Compound  System  Theory  Remark  +6/0 CTL referenced to the VBM of amorphous In2O3 [eV]
N on O's site with added H near the interface of amorphous HfO2 on amorphous In2O3  5.5 Å into the amorphous In2O3 from interface 1  hybrid DFT (HSE06)  one site in one model; one charge is only metastable; the glass itself may hold the carrier; the passivant doesn't stay bonded at the defect; includes a wider rearrangement of the stack; an unsure charge correction; its depth differs with its charge; this method missed its lab check  2.54